r2SCAN on r2SCAN+rVV10 geometries gives the adsorbed product of the step O-H* + O-SiF3* → (O)2SiF2* + HF (earlier: SiF4 binds at O-H and loses F as HF) on OH-terminated amorphous SiO2 (4.1 OH nm⁻²) (areal coverage of 0.69 per square nanometer) (remark: one small patch, and a learned potential made the glass; the surface is metastable, as it has a lower form; the product may have lower forms) an adsorbate-induced vacuum level shift relative to the adsorbate-free surface of 0.28 eV.
r2SCAN ΔSCF on r2SCAN+rVV10 geometries predicts that an Al atom (bonded to 3 Cl, and to 2 O of the surface) of intact adsorbed AlCl3 on HfO2(001) (monoclinic, clean surface) (areal coverage of 0.95 per square nanometer) (remark: its lab check passed, but had no case like this; the surface is metastable, as it has a lower form; its calibration, in a metal, may not carry over; at best metastable, as a reacted form is lower) has an EB(Al 2p3/2) (adsorbate-free surface E_vac = 0, calibrated to one experimental line) of 79.82 eV.
r2SCAN gives a Zn atom (bonded to 4 O; 3.53 Å from the defect) at an O vacancy (charge 0; the missing O was bonded to 1 Ga and 3 Zn; nearest metals Ga at 1.6 Å, Zn at 1.7 Å, Zn at 2.6 Å, Zn at 2.8 Å and Ga at 3.2 Å) in amorphous gallium-zinc oxide (1:5 Ga:Zn) (remark: such values missed their lab check; a learned potential made the glass) a ⁶⁷Zn C_Q of 23.5 MHz and a η (EFG) of 0.88.
HSE06 gives carbon replacing oxygen (C_O) in magnesium monoxide (space group Fm-3m) (N↑ − N↓ equivalent to 1 μB at q = +5 and 0 μB at q = +4) (remark: it has rearranged away from the named sites; one charge is never the lowest (negative U); an unsure charge correction) a mass-weighted atomic displacement between the relaxed +5 and +4 charge states of 1.37 amu^½ Å and a max. atomic displacement, +5/+4 of 0.14 Å.
RPBE//rev-vdW-DF2 gives dissociation of adsorbed SiH2Cl2 into SiH2Cl* and Cl* on Si-terminated WSi2(112) (tetragonal phase) bearing 4.8 CH3 per nm² (slab cell with a surface area of 1.24 nm²) (remark: the barrier may be too high, as the path starts above the reactants' lowest state; the layer rearranges into a higher form than its reference, and a lower one may exist; the reactant is unbound in this method, so this means little) an Ea from the adsorbed reactant of 2.42 eV.
PBEsol + Landauer transport predicts that Mn replacing Ti at the (131) twin boundary of C54-type TiSi2 (1.37 solute atoms per nm², with a the shortest axis and c the longest) (remark: the same calculation in r2SCAN missed its lab check on pure metals' clean boundaries; what a magnetic solute adds depends strongly on the functional; the functionals differ on the solute's moment; may not be converged; its magnetic state is unsure) has a RA_doped − RA_clean of 0.020 fΩ m², a RA product of 1.94 fΩ m², an average electron reflection coefficient of 54.8 % and a Landauer conductance divided by cross-sectional area of 0.2820 ×10¹⁵ S/m².
PBEsol ΔSCF on r2SCAN+rVV10 geometries gives an N atom (in Cl4H3N2Si2; bonded to 2 H and N; donating an H bond to N) of the adsorbed product of the step N-Si(SiCl3)Cl2* + N2H4 → N-Si(SiCl3)Cl(NHNH2)* + HCl (earlier: Si2Cl6 binds at N-H and loses Cl as HCl; SiCl3 = trichlorosilyl) on β-Si3N4 (0001) with surface densities of 6.0 nm⁻² for NH2 and 6.0 nm⁻² for NH (areal coverage of 0.67 per square nanometer) (remark: not checked against measurements; the product may have lower forms) a BE(N 1s) − BE(N 1s, N bonded to 2 H and N in N2H4 gas) of -1.73 eV.
r2SCAN+rVV10 with HSE06 band edges predicts that vanadium replacing aluminum in In3AlAs4 (space group P-43m) (ordered phase of the alloy, optimal growth conditions for incorporation, chemical potentials of -1.36 eV (V) and -1.22 eV (Al) relative to their elemental references) (remark: not checked against measurements) has an E_form at the VBM (q = +1) of 1.13 eV, an E_form at the VBM (q = 0) of 1.15 eV, an E_form at the VBM (q = -1) of 2.49 eV and a formation energy ΔEf with the Fermi level at the center of the bandgap of 1.15 eV.
TASK gives a Si vacancy close to the SiO2/strained Si0.75Ge0.25(110) interface (in-plane lattice constant of Si) (8.7 Å deep in Si0.75Ge0.25, measured from interface 1, 4-fold coordinated by Si) (remark: one site in one model; a nearby site is lower; a lower state of another sort isn't counted; the same calculation in HSE06 missed its lab check) a (0/-1) charge transition level above the VBM of Si0.75Ge0.25 of 0.38 eV and a (-1/-2) charge transition level above the VBM of Si0.75Ge0.25 of 0.42 eV.
HSE06 gives an In atom (bonded to 3 O at 2.30 to 2.34 Å; 2.8 Å from the defect's centre; 0.1 Å into the amorphous InGaZnO4 from the interface) at an O vacancy (charge 0; 1.9 Å into the amorphous HfO2 from the interface) in a stack of all-amorphous HfO2-on-InGaZnO4 stack (remark: one small model of the interface; includes a wider rearrangement of the stack; atoms move off their sites; the carrier is trapped on other atoms nearby) an IAO atomic charge of indium in the electronic ground state of 0.48 e.
HSE06 on r2SCAN geometries predicts that an O atom (bonded to 1 In and 2 Ga; 3.51 Å from the defect) at interstitial H (charge +1; as a hydroxyl; nearest metals Zn at 2.4 Å, In at 2.7 Å, In at 2.8 Å, Zn at 2.9 Å and Ga at 3.2 Å) in a-InGaZnO (In:Ga:Zn = 1:4:1) (remark: such values missed their lab check; a learned potential made the glass) has a ¹⁷O quadrupolar coupling constant C_Q of 5.40 MHz.
DD-PBE0 on HSE06 geometries predicts that osmium replacing zinc (Os_Zn) in wurtzite zinc monoxide (space group P6_3mc) (Q = +3, S = 1/2, point group ~Cs) has a total spin population on the O atoms of 0.28 electrons, a total spin population on the Os atoms of 0.69 electrons and a total spin population on the Zn atoms of 0.03 electrons.
HSE06 at r2SCAN's lattice gives the arsenic–nitrogen complex (As_Si–N_i) in 4H-carborundum (4H polytype, charge 0, C1 symmetry, local vibrational mode: the highest of 2, an asymmetric C-N-Si stretch) an ω_harm of 1350 cm^-1.
r2SCAN on r2SCAN+rVV10 geometries predicts that a free-standing (100) slab of polar orthorhombic (Pca21) ZrO2 with 6 cation layers (polar along c, each face carrying 3 H2O per 26 Å² surface cell) (remark: the same calculation in r2SCAN+rVV10 missed its lab check; the bare film is only metastable) has a ΔE per adsorbed H2O with respect to the clean film (negative when adsorption is favored) of -1.076 eV.
ωB97X-D3(BJ) gives the entrance-channel complex of the gas-phase Ta(CH3)2Br3 + Al(CH3)3 → Ta(CH3)3Br2 + Al(CH3)2Br exchange reaction (spin multiplicity 1) a relative entropy at 298 K and 1 bar (vs. separated reactants) of -165.0 J/(mol K) and a Hirshfeld partial charge summed over the first reactant's atoms of 0.24 e.
r2SCAN on HSE06 geometries gives the gallium–germanium complex (Ga_Al–Ge_Al) in 2H-aluminium nitride (charge 0, spin 1/2, about Cs symmetry, nucleus: N with 3 Al at 1.86 to 1.89 Å and 1 Ge at 1.99 Å, 1.99 Å from the atom with the most spin) (remark: this charge is never the stable one) a ¹⁴N nuclear quadrupole coupling constant of 1.45 MHz and a net spin within the atom's Voronoi cell of 0.133 electrons.
RPBE on rescaled r2SCAN geometries predicts that a freestanding (110) thin film (t = 0.48 nm) of ScAl (space group Pm-3m) (2-atomic-layer-thick film) (remark: not checked against measurements) has an energy per atom relative to the bulk crystal at 0 K of 0.583 eV/atom and an excess energy normalized by the nominal surface area at 0 K of 1.14 J/m².
r2SCAN+rVV10 on rev-vdW-DF2 geometries predicts that an ordered monolayer of the amine C6H7N (R-NH2 → RNH2*, R = phenyl) on bare Pt(111) (3.75 molecules per nm², 1 per cell) (remark: not checked against measurements) has a SAM formation energy per molecule vs the unfunctionalized surface and gas-phase precursor (negative if exothermic) of -1.39 eV and a φ (uncoated substrate) of 5.85 eV.
rev-vdW-DF2 gives the band of the antisymmetric C-H stretch of CH3 bonded to In (2 modes per cell) at the reacting site after the step InMe3 → InMe2* + Me* on uncovered (110) face of molybdenum (1.1 nm² per periodic cell) (remark: such values missed their lab check in r2SCAN+rVV10; the product may have lower forms) an intensity-weighted band centre (harmonic) of 3047 cm^-1.
a mean-field microkinetic model on r2SCAN+rVV10//rev-vdW-DF2 (worse than guessing on published processes) predicts that thermal ALD of CuAl2 on Al/Cu-terminated θ-CuAl2(101) from Cu(hfac)(vtms), then AlH(CH3)2 (doses: 10 Pa for 2 s then 100 Pa for 10 s, with 5 s purges, hfac: hexafluoroacetylacetonate, vtms: vinyltrimethylsilane, SiC5H12) (remark: this model missed its lab check; the precursor already loosens a ligand as it lands; the model has no sink for the precursor's carbon, so any that stays limits growth; saturation is unsure, as dense layers rebuild the surface; no growth of CuAl2, with solid AlF3 favoured; that may be false, as this functional puts deposition too far uphill; the co-reactant alone keeps depositing its own metal) has a net growth per cycle (GPC) of Al at 100 °C of 0.00 atoms/nm² and a net growth per cycle (GPC) of Cu at 100 °C of 0.00 atoms/nm².
transition-state theory on RPBE with r2SCAN+rVV10's prefactor predicts that a single Zn adatom on W(110) (remark: the same calculation in r2SCAN+rVV10 missed its lab check on barriers) has a per-path rate constant for hopping in the lowest-barrier direction at 25 °C of 4.7e+08 s⁻¹, a per-path rate constant for hopping in the lowest-barrier direction at 100 °C of 2.5e+09 s⁻¹, a per-path rate constant for hopping in the lowest-barrier direction at 250 °C of 1.7e+10 s⁻¹ and a per-path rate constant for hopping in the lowest-barrier direction at 400 °C of 5e+10 s⁻¹.
r2SCAN + T-matrix and Boltzmann transport gives N on O's site in ZnInGaO4 (space group R3m) (ordered model, (3 Ga + 1 Zn)-coordinated O site, charge -1, no free-carrier scattering, 1e20 defects/cm³) (remark: this method missed its lab check on dopants that give free carriers; the defect's scattering is probably a little low; the real, disordered material conducts heat much less well) a mean defect scattering rate of 1 THz phonons of 0.076 ns⁻¹ and a mean defect scattering rate of 1.5 THz phonons of 0.42 ns⁻¹.
HSE06 on r2SCAN geometries predicts that a Zn atom (neighbours O at 1.94, 2.04, 2.11 and 2.43 Å; H at 1.75 Å; nearest metal In at 3.07 Å; 1.75 Å from the defect) at an O vacancy with one H 3.4 Å away (charge -1; as H on metal; the missing O was bonded to 3 In and 1 Zn; the metals nearest to the vacant site are In at 1.7 Å, In at 2.0 Å, In at 2.4 Å, In at 2.5 Å and Zn at 3.7 Å) in amorphous In-Zn oxide (In:Zn = 5:1) (remark: such values missed their lab check; a learned potential made the glass; the structure isn't a minimum in HSE06; it may ionize in a larger cell; metals trap two of the electrons, and in HSE06 such forms are almost never as stable as charge +1) has a ⁶⁷Zn C_Q of -23.0 MHz and a η (EFG) of 0.80.
RPBE on rescaled rev-vdW-DF2 geometries predicts that a layer of atomic N on the Si-terminated MnP-type RhSi(011) surface (axes b < a < c, 5.1 N atoms/nm²) (remark: the same calculation in rev-vdW-DF2 missed its lab check on pure metals; metastable, as a structure with another adatom moved lies lower) has an average binding energy per N with μ_N = E(NH3, g) − (3/2) E(H2, g), negative if exothermic of 1.86 eV.
r2SCAN gives Sn (space group I41/amd) (white-tin-type structure, in shear on (110) along [001], other stresses relaxed) a strain energy at 1.4% shear strain of 0.5 meV per atom, a strain energy at 3.5% shear strain of 2.9 meV per atom and a strain energy at 7% shear strain of 11.1 meV per atom.
RPBE + transition-state theory with a kT/h prefactor gives a near-interface Si dangling bond backed by three Si, Al2O3 on Si(001) (0.5 Å into the Si from interface 2, the lower (001) face of Si against Al2O3, total charge 0, reaction: among the atoms of Si-Cl + H2O, a step that breaks Si-Cl, Al-O and O-H and forms Si-O, Al-Cl and O-H) (remark: one path at one site in one model; a more direct path may be much lower; not checked against measurements) a lg(kf/s⁻¹), ZPE-corrected, at 125 °C of 6.9 and a lg(kf/s⁻¹), ZPE-corrected, at 400 °C of 9.6.
r2SCAN gives silicon replacing carbon (Si_C) in molybdenum monocarbide (space group P-6m2) (remark: not checked against measurements) a defect formation energy of dissolved Si, carbon chemical potential from diamond, Si from its bulk of 2.90 eV.
G0W0@ωB97X-D3(BJ)//ωB97X-D3(BJ) gives gaseous MgMe(NH2) (name: amido(methyl)magnesium) a vertical ionization energy from occupied level 1 (counted from the HOMO, degenerate levels as one) of 8.8 eV.
r2SCAN+rVV10 predicts that a shorted PbTiO3 FeCAP (P4mm phase, (001) orientation) with RuO2-terminated SrRuO3(001) on both sides (17 cation planes thick, ending in PbO, cubic perovskite SrRuO3 strained to fit the film, abrupt single-domain model, with La in place of all the outermost cations at its top interface, polarized away from the top interface, reached by spontaneous reversal from the opposite polarity) (remark: not checked against measurements; sensitive to spin; carriers spilled into the film in r2SCAN+rVV10, so barriers and fields reflect a pinned band edge, not the interface) has an out-of-plane electric field in the film (negative when opposite to the polarization) of -2.6 MV/cm.
r2SCAN ΔSCF on r2SCAN+rVV10 geometries predicts that a Si atom (in C2H6Si; bonded to 2 C, and to 3 Ta of the surface) of reacted SiMe3Cl (split into C2H6Si (on Ta), CH3 (on Ta) and Cl (on Ta)) on bare θ-TaN(0001), ending in Ta (areal coverage of 1.12 per square nanometer) (remark: its lab check passed, but had no case like this; the surface is metastable, as it has a lower form; other products may be lower) has a Si 2p3/2 binding energy (referenced to the Fermi level, calibrated to one measured line) of 99.35 eV.
r2SCAN predicts that an O atom (bonded to 3 Ga at 1.83 to 1.87 Å) in amorphous Ga2O3 (a-Ga2O3) (quenched sample no. 5, free of defects) (remark: such values missed their lab check; a learned potential made the glass) has a ¹⁷O quadrupolar coupling constant C_Q of 6.39 MHz and a η (EFG) of 0.51.
BEEF-vdW on rev-vdW-DF2 geometries predicts that an ordered monolayer of the alkyne C14H26 (C-H* + R-C≡CH → C-CH=CHR*, R = dodecyl) on diamond(111) fully terminated by H, one H per top-layer C atom (packing density 5.21 molecules/nm², 2 per supercell) (remark: not checked against measurements) has a SAM formation energy per molecule vs the unfunctionalized surface and gas-phase precursor (negative if exothermic) of -1.61 eV.